Computed values

Crystal  Space group  Case  Functional  Remark  Formation energy E_f [eV]
MgLa2Au3Ga4  No. 115  neutral interstitial C, 30-atom cell, from the pure elements  hybrid DFT (HSE06)  doubtful: it includes the strain energy of another functional's geometry  2.1
defect stannite ZnGa2Se4  -  neutral Ga self-interstitial, 35-atom cell, from the pure elements  PET-OMat-S+D3(BJ) (machine-learned potential)  -  2.0
GaAlAsSb  No. 115  neutral Al vacancy (next to 4 Sb), 32-atom cell, from the pure elements  hybrid DFT (HSE06)  doubtful: it includes the strain energy of another functional's geometry  3.1
Mn2PtNi9  Cmmm  neutral N interstitial, 24-atom cell, from the pure elements  DFT (r2SCAN)  doubtful: it includes the strain energy of another functional's geometry  0.8
Pd2Te2SeS  No. 4  neutral S-on-Te antisite defect (site 1 of 2), 24-atom cell, from the pure elements  rVV10  doubtful: it relaxed to a cell whose proportions differ from the given one's by over 8%  -0.4
MgZr2Al  No. 123  neutral Zr vacancy, 36-atom cell, from the pure elements  DFT-PBEsol  -  2.2
LiFeO3  No. 1  neutral Fe vacancy (site 2 of 2), 30-atom cell, from the pure elements  DFT-PBEsol  not the ground state  8.1
TaNbSn  No. 107  neutral Ta vacancy, 27-atom cell, from the pure elements  hybrid DFT (HSE06)  doubtful: it includes the strain energy of another functional's geometry  2.2
Sr6Ga5N  No. 167  neutral Ga vacancy (3-fold site), 24-atom cell, from the pure elements  DFT (r2SCAN)  -  1.6
UAl3  No. 221  neutral Al vacancy, 32-atom cell, U-rich  DFT (r2SCAN)  doubtful: it includes the strain energy of another functional's geometry  2.0
ordered Sc0.5In0.5N  No. 99  neutral In vacancy (site 2 of 3), 48-atom cell, from the pure elements  DFT-PBEsol  doubtful  4.4
Sc2InN3  No. 47  neutral In vacancy, 24-atom cell, from the pure elements  DFT (LDA)  doubtful: it includes the strain energy of another functional's geometry  5.1
ZrFe4P2  P42/mnm  neutral Fe vacancy, 28-atom cell, from the pure elements  hybrid DFT (HSE06)  doubtful: it includes the strain energy of another functional's geometry  0.9
Zr4C3P  No. 166  neutral interstitial N, 32-atom cell, from the pure elements  hybrid DFT (HSE06)  doubtful: it includes the strain energy of another functional's geometry  1.9
CaYSeS  R3m  neutral Se vacancy, 28-atom cell, from the pure elements  DFT (r2SCAN)  -  4.7
Ga2Al4P3Sb3  Pm  neutral P interstitial, 48-atom cell, from the pure elements  PET-MAD-S 1.6 (machine-learned potential)  -  2.2
Ba2Pt4NiGe3  No. 115  neutral Ge vacancy (5-fold site), 30-atom cell, from the pure elements  DFT (r2SCAN)  -  1.4
Al2Se3  No. 109  neutral Se vacancy (2-fold site), 30-atom cell, Al-rich  optB88-vdW  doubtful: it includes the strain energy of another functional's geometry  1.6
PdAg2F5  No. 2  neutral Pd vacancy, 32-atom cell, from the pure elements  DFT-PBEsol  -  1.6
SrZn3Ga2  No. 191  neutral interstitial O, 36-atom cell, from the pure elements  DFT-PBEsol  -  -2.8
PtAl4Si  No. 123  neutral Pt-on-Al antisite defect, 24-atom cell, from the pure elements  PET-OMat-S (machine-learned potential)  -  -0.5
Ag2HgSnS3Te  No. 8  neutral Te vacancy, 32-atom cell, from the pure elements  SCAN  doubtful: it includes the strain energy of another functional's geometry  0.9
Ru3Pd2Ni3Ge8  Pm  neutral Ru interstitial, 32-atom cell, from the pure elements  PET-OMat-S (machine-learned potential)  -  2.3
Sr2Cu4AsSb3  No. 115  neutral As-on-Sb antisite defect (4-fold site), 30-atom cell, from the pure elements  SevenNet-l3i5 (machine-learned potential)  -  -0.2
Ti2WAl  P4/mmm  neutral Al-on-W antisite, 32-atom cell, from the pure elements  hybrid DFT (HSE06)  doubtful: it includes the strain energy of another functional's geometry  -0.8
Rh3Zn2Al  No. 65  neutral Al vacancy, 36-atom cell, from the pure elements  PET-OMAD-S (machine-learned potential)  -  4.6
HfCrRuAl  No. 216  neutral Ru vacancy, 32-atom cell, from the pure elements  DFT-PBEsol  -  3.2
NbW2AlN4  No. 6  neutral N vacancy (site 2 of 4), 32-atom cell, from the pure elements  r2SCAN+SOC  -  1.6
Ag8P  No. 139  neutral interstitial H, 27-atom cell, Ag-rich  DFT-PBEsol  -  0.6
In3GaS4Te2  No. 8  neutral In vacancy (site 3 of 3), 30-atom cell, from the pure elements  DFT-PBEsol  -  1.7
Ga4AlP4As  I-4m2  neutral Al-on-P antisite (next to 2 Al and 2 Ga), 50-atom cell, from the pure elements  DFT (r2SCAN)  -  4.0
Ge2Si3C3  No. 6  neutral Ge vacancy (site 1 of 2), 32-atom cell, from the pure elements  DFT (r2SCAN)  -  -0.4